DFT results

According to DFT (PBE), the (100) surface of MoGeSi [I4mm] (4.9 Å film) has a density of states N(E) averaged over approximately EF ± 0.2 eV of 0.599 states/eV per atom. At the rVV10 level, a sheet of GeSb2S2Te2 [R3m] (2 layers) shows an average nearest-neighbor distance of 2.837 angstrom, a thickness between the outermost atoms of 24.35 angstrom and an avg. interlayer spacing of 13.45 angstrom. According to DFT (PBE), the point defect O(N) (next to 1 Si) in ZnSiN2 [R3m, #160] (substitution level 1/14) has an a of 3.097 angstrom, a c lattice constant of 15.70 angstrom, an avg. dopant–NN distance of 1.650 angstrom and an atomic volume change ΔΩ/Ω0 of 0.845 %. At the PBE0@PBE level, a sheet of Bi4S3Se3 [Pm, #6] (1-layer) shows an electron affinity of 3.85 eV. At the vdW-DF-C09 level, rutile IrO2 shows a density of states N(E) averaged over approximately EF ± 0.4 eV of 0.466 states/eV per atom. At the PET-OMAD-S (machine-learned potential) level, Cu4ZnHgSi2Se8 [C2] shows a bulk modulus B of 68 GPa. At the rev-vdW-DF2 level, the (11-20) facet of RuZrN2 [R-3m, #166] (film thickness 8.2 Å) (remark: doubtful: it includes the strain energy of another functional's geometry) shows a surface energy of 3.23 J m⁻². According to DFT (PBEsol), CsLiBrCl [P4/nmm] has a volume of 30.1 A^3/atom. At the DFT (PBE) level, the (110) facet of fct PtFe (film thickness 11.4 Å) shows a WF of 4.94 eV. According to DFT-LDA, the neutral point defect V(Al) (site 3 of 4) in Al4N3P [Pm, #6] (biaxial ε∥ = +1.5%, (001) plane in the ordered lattice's basis, cell size 32 atoms, μi at pure-element values) (remark: doubtful: it includes the strain energy of another functional's geometry) has a defect formation enthalpy ΔHf of 5.23 eV. According to DFT (PBE), Zn4MgTe5 [R3m, #160] has an elastic stiffness c13 of 23.28 GPa, an elastic stiffness c33 of 77.75 GPa and an elastic stiffness c44 of 16.23 GPa. At the rev-vdW-DF2 level, the point defect I(Se) in CrSe2 [P63/mmc, #194] (doped with 25% iodine and biaxially strained by +1% in the (0001) plane) shows a computed E_LUMO − E_HOMO of 0.000 eV.